DFT results

At the HSE level, Cu6Ba3SiGe2 (#12) (under biaxial strain of +2.25% in the (001) plane, other dimensions fixed) shows an electronic density of states near the Fermi level (within about 0.4 eV) of 0.290 states/eV per atom and an avg. in-plane stress (+ = tension) of 3.281 GPa.
According to SCAN, LaB4C4 (P-6m2) (remark: doubtful: it includes the strain energy of another functional's geometry) has a formation energy per atom of -0.20 eV/atom.
According to PET-MAD-S 1.6 (machine-learned potential), TiK2N2 (#164) has a lowest zone-center optical phonon frequency (negative if imaginary) of -166.8 1/cm.
At the r²SCAN level, ordered GaAs0.4Sb0.6 (#160) (-0.75% equibiaxial strain in (0001)) shows an out-of-plane strain normal to (0001) of 0.335 %.
At the PET-OMat-S (machine-learned potential) level, Al3Rh2Mo (#123) (remark: without LO-TO splitting) shows a maximum zone-center phonon frequency (no LO-TO splitting) of 381 1/cm.
At the r²SCAN level, ordered Sn0.25Ge0.75 (#160) shows an electronic density of states near the Fermi level (within about 0.2 eV) of 0.035 states/eV per atom.
At the MACE-MPA-0 (machine-learned potential) level, Al2Co3Zr (#123) shows a formation energy per atom of -0.45 eV/atom.
At the GGA-PBEsol level, NbAlPb2O6 (#225) shows a lowest zone-center optical phonon frequency (negative if imaginary) of 18.31 1/cm, an average ε_∞ of 6.873, a long-wavelength refractive index n_∞ averaged over polarisation directions of 2.622 and a double refraction (n_e − n_o) of 0.000.
According to GGA-PBEsol, CeRu2As2 (I4/mmm) (+2% biaxial strain in the (001) plane) has a mean atomic volume of 17.9 Å³ per atom.
According to LDA, Ru7Ir (#225) (+2.25% shear, axes [110] and [001]) has a computed band gap of 0.00 eV.
According to HSE12s, NiTiY (#62) (cell parameters taken from ScTiNi) has a computed band gap of 0.00 eV.
At the HSEsol level, molybdenum pentafluoride (#12) shows a magnetic moment per atom of 0.17 μB per atom.
At the EAM (force field) level, Al2NiAgCo4 (#65) (remark: without LO-TO splitting) shows a maximum zone-center phonon frequency (no LO-TO splitting) of 329 1/cm.
At the Stillinger-Weber (force field) level, Zn3Cd2Se3Te2 (#160) shows a bulk modulus of 59 GPa.
According to GGA-PBEsol, CdPdLa2Sb2O2 (#115) has a mean atomic volume of 21.3 Å³ per atom.
At the r²SCAN level, Ga5P2AsSb2 (#44) shows a formation energy per atom of -0.33 eV/atom.